Within HSE06-D3(BJ)//r2SCAN+rVV10 with a ωB97M-V cluster correction, the etch step (*O)2SiCl2 + HCl(g) → (*O)SiCl3 + *OH (HCl breaking the Si-O back bond) on α-quartz SiO2(0001) with a silanol number of 9.7 OH/nm² (all geminal) (in-plane cell area of 1.44 nm²) (remark: not checked against measurements) is found to have an adsorption energy E_ads before reaction (negative = exothermic) of -0.26 eV and a ΔE_rxn from isolated reactants to product of 0.96 eV. Within transition-state theory on r2SCAN+rVV10, the etch step CH3Cl(g) → CH3 (on 1 Ge) + Cl (on 1 Ge) (CH3Cl breaking its C-Cl bond) on bare Ge(111), with adatoms and rest atoms (2×2) (in-plane cell area of 1.66 nm²) (remark: not checked against measurements) is found to have a base-10 logarithm of the reaction rate in s⁻¹ per unoccupied site, starting from the gaseous reactant at 1 Torr and 25 °C of -4.0, a base-10 logarithm of the reaction rate in s⁻¹ per unoccupied site, starting from the gaseous reactant at 1 Torr and 250 °C of -1.3, a base-10 logarithm of the reaction rate in s⁻¹ per unoccupied site, starting from the gaseous reactant at 1 Torr and 600 °C of 0.3, a log10 of the forward rate constant (s⁻¹) at 25 °C, starting from the adsorbed reactant of 0.1, a log10 of the forward rate constant (s⁻¹) at 250 °C, starting from the adsorbed reactant of 5.0 and a log10 of the forward rate constant (s⁻¹) at 600 °C, starting from the adsorbed reactant of 7.6. Within LAK on r2SCAN geometries, a Ga atom (bonded to 4 O; 2.77 Å from the defect) at interstitial H (charge -1; as a hydroxyl; nearest metals In at 2.6 Å, Ga at 2.7 Å, In at 2.8 Å, Ga at 2.8 Å and In at 2.8 Å) in a-In–Ga–Zn–O with cation ratio In:Ga:Zn = 2:2:1 (remark: such values missed their lab check; a learned potential made the glass; metals trap two of the electrons, and in HSE06 such forms are almost never as stable as charge +1; includes a lasting rearrangement of the glass) is found to have a gallium-71 quadrupolar coupling C_Q of 13.7 MHz. an adlayer of TiCp on Si/Ti-terminated C54-TiSi2(131) (axes a < b < c) (A = 1.84 nm²) was studied in RPBE//rev-vdW-DF2 (remark: not checked against measurements), where its average formation energy per adsorbate at a coverage of 0.5 nm⁻², relative to bulk Ti and gas-phase CH4 and H2 equals 4.79 eV, its average formation energy per adsorbate at a coverage of 1.1 nm⁻², relative to bulk Ti and gas-phase CH4 and H2 equals 4.85 eV, its average formation energy per adsorbate at a coverage of 1.6 nm⁻², relative to bulk Ti and gas-phase CH4 and H2 equals 4.88 eV, its average formation energy per adsorbate at a coverage of 2.2 nm⁻², relative to bulk Ti and gas-phase CH4 and H2 equals 4.85 eV, its average formation energy per adsorbate at a coverage of 2.7 nm⁻², relative to bulk Ti and gas-phase CH4 and H2 equals 4.94 eV and its average formation energy per adsorbate at a coverage of 3.3 nm⁻², relative to bulk Ti and gas-phase CH4 and H2 equals 5.15 eV. the reaction H2O2* → 2 OH* on Rh(111) precovered with 11.9 O per nm² (1.01 nm² cell) was studied in harmonic transition-state theory on r2SCAN+rVV10//rev-vdW-DF2 (remark: the same calculation in rev-vdW-DF2 missed its lab check on clean surfaces' barriers; the energy of spin polarization is rev-vdW-DF2's; the slab's lower magnetic state isn't used), where its log10 of the forward rate constant in s⁻¹ at 200 °C equals 7.2, its log10 of the forward rate constant in s⁻¹ at 300 °C equals 8.2, its log10 of the forward rate constant in s⁻¹ at 400 °C equals 8.9 and its log10 of the reverse rate constant in s⁻¹ at 300 °C, per site at unit coverages equals -2.8. Within rev-vdW-DF2, WS2 (space group P63/mmc) (2H polytype, in shear on (0001) along [1-100], other stresses relaxed) (remark: not checked against measurements) is found to have a shear strain (engineering) at peak stress of 5.2 %. Ni_Al in alpha-alumina (charge -2, spin 1/2, about C1 symmetry, nucleus: Al with 6 O at 1.81 to 2.07 Å, 2.76 Å from the atom with the most spin) was studied in HSE06, where its spin density integrated over the atom's Voronoi cell equals 0.000 electrons. Within r²SCAN, an O vacancy near the Si4O5N2-on-Si(001) interface after F addition to the defect (z = 0.6 Å into amorphous Si4O5N2, with z = 0 at interface 1) (remark: one site in one model; the same calculation in HSE06 missed its lab check) is found to have a +1/0 trap level above the silicon valence band edge of 0.18 eV and a 0/-1 trap level above the silicon valence band edge of 0.32 eV. Within RPBE ΔSCF on r2SCAN+rVV10 geometries, a C atom (bonded to 3 H and C; one of 4 alike) of intact adsorbed Hf(NEtMe)4 on bare W(110) (coverage 0.67 per nm²) (remark: its lab check passed, but had no case like this; the hole is probably overscreened in this small cell; a charge-transfer final state, so the main line may lie higher) is found to have a C 1s core-level binding energy relative to EF (calibrated against one experimental peak) of 285.39 eV. crystalline BP (F-43m) containing 6.25 Be_B impurities per hundred B sites (2.7×10²¹ cm⁻³) (neutral dopants in a periodic supercell, undoped r2SCAN lattice parameters, without SOC) was studied in r²SCAN (remark: the same calculation in HSE06 missed its lab check), where its hole conductivity effective mass equals 0.455 mₑ and its ωp (unscreened) equals 2.85 eV. Within HSE06, H_i near the a-La2O3/a-SiO2 interface (z = 2.8 Å into a-La2O3 (z = 0 at interface 1), bonding neighbors: q = +1, 1 La + 1 O, and q = -1, 4 La) (remark: one site in one model; the H stays a proton, with its electrons on the stack's own atoms; not converged with the cell's size; its depth differs with its charge; this method missed its lab check) is found to have an effective U for charge state 0 of -1.79 eV. the gas-phase protolysis WO2Cl2 + H2O2 → WO2(OOH)Cl + HCl was studied in ωB97X-D3(BJ), where its newly formed W–O bond distance in product 1 equals 1.93 Å, its Mayer bond order (MBO) of the newly formed W–O bond in the first product equals 1.16, its Hirshfeld stockholder charge on the first product's tungsten atom equals 0.80 e, its length of the newly formed H–Cl bond in the second product equals 1.28 Å and its Mayer's bond order for the new hydrogen-chlorine bond in the second-listed product equals 0.99. Within one-shot HSE06 on r2SCAN+rVV10 orbitals and geometries, a free-standing (111) film of 6 cation layers cut from monoclinic (P21/c) Hf0.5Zr0.5O2 (Hf and Zr in alternate planes, bare, doped with 1 Ge for Hf per 49 Å² cell, dopants in the outermost cation layer) (remark: not checked against measurements; includes a lasting rearrangement of the host) is found to have a reaction energy for Ge doping that consumes rutile GeO2 and yields monoclinic HfO2 of 0.075 eV per Ge. cyclo[C(CH3)(SiI3)CHCHCHCH](ads) → MeCp(ads) + SiI3(ads) on ZrSi2(021) with Si termination (c < a < b setting) was studied in RPBE//rev-vdW-DF2 (remark: not checked against measurements), where its reaction energy with each species adsorbed separately equals -1.07 eV. An In atom (bonded to 6 O; 2.86 Å from the defect) at an O vacancy holding two H (charge +2; as one H on metal and a hydroxyl; the missing O was bonded to 3 In; nearest metals In at 2.2 Å, In at 2.3 Å, In at 2.4 Å, In at 3.2 Å and In at 3.2 Å) in In2O3 with an amorphous structure was studied in r²SCAN (remark: not checked against measurements; a learned potential made the glass; without the cell's charged background, about 0.2 eV higher per unit of positive charge; with the core hole its sign may differ), where its initial-state In 1s core-level binding energy shift relative to the In average in the defect-free film equals 0.19 eV and its defect-induced initial-state shift in the In 1s binding energy of the same atom equals 0.13 eV. Within rev-vdW-DF2, the band of the antisymmetric Ge-H stretch of GeH3 bonded to Ge (2 modes per cell) at the reacting site after the step Ge2H6(g) → Ge2H5* + H* (at two bonded surface atoms (bare Si and bare Si)) on Si(110) surface with all other sites capped by H (simulation cell of 1.3 nm²) (remark: the product may have lower forms) is found to have a mean length of the bonds involved in the stretch of 1.541 Å. Interstitial Pt in In3AlAs4 (space group P-43m) (an ordered alloy) was studied in HSE06 (remark: a lower state may be missing; spin-orbit coupling matters here, and is left out; less sure for a partly filled d or f shell; this method missed its lab check), where its transition level ε(+/0) measured from the VBM equals 0.31 eV and its transition level ε(+/0) measured down from the CBM equals 0.73 eV. Re_Si in zircon-type ZrSiO4 was studied in r²SCAN (remark: the spin is unsure), where its number of unpaired spins in charge state +3 equals 0.0, its number of unpaired spins in charge state +2 equals 1, its number of unpaired spins in charge state +1 equals 2, its number of unpaired spins in charge state 0 equals 3, its number of unpaired spins in charge state -3 equals 2 and its number of unpaired spins in charge state -5 equals 0.0. gaseous Al(NMe2)3 (name: tris(dimethylamido)aluminium) was studied in CCSD(T)//ωB97X-D3(BJ) (remark: not checked against measurements), where its adiabatic ionization potential equals 7.61 eV. Mg on Ga's site next to Mn on Ga's site in wurtzite GaN (space group P63mc) (charge 0, spin 3/2, about Cs symmetry, nucleus: Ga with 4 N at 1.90 to 2.01 Å, 3.23 Å from the atom with the most spin, mean of 2 alike) was studied in PBEsol on HSE06 geometries, where its ⁶⁹Ga quadrupolar coupling constant CQ equals 17.7 MHz and its spin density integrated over the atom's Voronoi cell equals 0.013 electrons. Li on Ga's site next to Sn on Ga's site in beta-Ga2O3 (space group C2/m) (charge -1, on the Ga site with 6 O at 1.94 to 2.07 Å, atom: Li with 6 O at 1.98 to 2.32 Å, part of the defect) was studied in r²SCAN, where its net Bader charge on Li in the ground state equals 0.87 e. Within r²SCAN, vacancy-compensated Ho-doped Pca2₁ Hf0.5Zr0.5O2, Ho on 12.5% of cation sites and vacancies on 3.12% of O sites (unstressed, one Hf14Zr14Ho4O62 special quasi-random structure, single-domain, long axis labelled 1, positive 3 along the polarization relative to the fluorite parent phase) (remark: not checked against measurements; functionals disagree widely) is found to have a piezoelectric strain coefficient d33 of -0.6 pm/V and an effective piezoelectric coefficient d33,f of a clamped film along c of -1.29 pm/V. the reaction Zr(N(CH3)2)* → Zr* + N(CH3)2* on Al-terminated D023-ZrAl3(110) was studied in optB88-vdW//rev-vdW-DF2 (remark: this method puts whole depositions too far uphill), where its reaction energy with each species adsorbed separately equals -0.04 eV. Within HSE06+D3(BJ)//r2SCAN+rVV10, a 2-atom rhenium cluster on the bare (110) surface of rutile TiO2 (adsorption only, no surface reaction) (remark: the same calculation in r2SCAN+rVV10 missed its lab check; the heaped form may be barely stable, or a saddle; depends on the slab's thickness) is found to have an E_upright/heaped − E_flat of 1.28 eV. Within harmonic transition-state theory on rev-vdW-DF2, the surface reaction CH3CH2I(ads) → CH3CHI(ads) + H(ads) on Ir(111) precovered with 1.9 ethylcyclopentadienyl groups per nm² (A = 1.61 nm²) (remark: this method missed its lab check on clean surfaces' barriers; any barrier to entering the layer is left out; may be too fast, as any rise to the separated fragments isn't counted; a reactant or product has no intact minimum) is found to have a log10 γ (reaction probability per gas-phase collision with the surface, no blocking by the layer, 300 °C) of -4.3. Within HSE06 on r2SCAN geometries, an O atom (bonded to 3 In; 3.29 Å from the defect) at an O vacancy holding two H (charge +2; as one H on metal and a hydroxyl; the missing O was bonded to 3 In and 1 Ga; nearest metals In at 2.0 Å, In at 2.2 Å, Ga at 2.4 Å, In at 2.8 Å and In at 3.8 Å) in amorphous indium-gallium oxide (1:1 In:Ga) (remark: such values missed their lab check; a learned potential made the glass) is found to have a ¹⁷O quadrupolar coupling constant C_Q of 5.29 MHz. Ir_C in hexagonal AlCTi2 (space group P6_3/mmc) was studied in PBEsol on r2SCAN geometries (remark: not checked against measurements), where its solution energy of Ir relative to bulk Ir and diamond equals 5.09 eV. Within rev-vdW-DF2, Al(N(CH3)2)3 adsorbed on Al-terminated θ-CuAl2(001) precovered with 21.9 Cu per nm² (A = 1.83 nm²) (remark: the surface itself rearranges; the layer has a lower arrangement that the search missed; the layer is metastable) is found to have a shortest adsorbate-to-substrate Al–Cu bond distance of 2.47 Å, a shortest adsorbate-to-substrate N–Cu bond distance of 2.05 Å, a d_max(Al-N) within the adsorbate of 1.91 Å and a d_max(C-N) within the adsorbate of 1.48 Å. Within ωB97M-V/C-PCM//B3LYP-D4 with no outer waters, the formation of [Te(C6H4O2)(OH)2] from [TeO(OH)2(H2O)] and C6H6O2 in aqueous solution with release of 2 H2O (ligand, in any protonation state: catecholate) (remark: not checked against measurements, and ωB97M-V/SMD's mean absolute error on binding constants is 9.3 log units) is found to have a log K value for the reaction at 25 °C of 4.5. Within r²SCAN, C on S's site next to C on S's site in 2H-MoS2 (space group P63/mmc) (2H polytype, at the measured lattice, charge -1, D3h symmetry, atom: the other of the defect's two C, with 1 C and 3 Mo as neighbours) is found to have a largest eigenvalue of the on-site force-constant matrix (all other atoms held fixed) of 18.9 eV/Å², an on-site force constant along the intermediate principal axis (all other atoms fixed) of 18.6 eV/Å² and a smallest eigenvalue of the on-site force-constant matrix with all other atoms held fixed of 15.0 eV/Å². Within RPBE//rev-vdW-DF2, the reaction SiH2I2* → SiHI2* + H* on Si-terminated tetragonal MoSi2(112) precovered with 1.8 C6H6 per nm² (1.65 nm² cell) (remark: the clean surface was searched harder than the layer; the clean surface's cell may differ in width) is found to have a change in apparent activation energy relative to the clean surface, both measured from the gas phase of 0.31 eV. Hf0.5Zr0.5O2 in the tetragonal P42/nmc structure with Zn replacing 3.12% of the cations, charge-balanced by vacancies on 1.56% of the O sites (-2% biaxial strain relative to the polar phase's (111) plane, lowest-energy orientation for this phase, one Zr16Hf15ZnO63 SQS cell) was studied in HSE06 on r2SCAN+rVV10 geometries (remark: not checked against measurements; the tetragonal cell is distorted, and is tetragonal only on average), where its offset of the highest occupied level from that of the polar Pca2_1 film, aligned at the anions equals -0.11 eV and its CBO with respect to the polar Pca21 film, aligned at the anions equals 0.28 eV.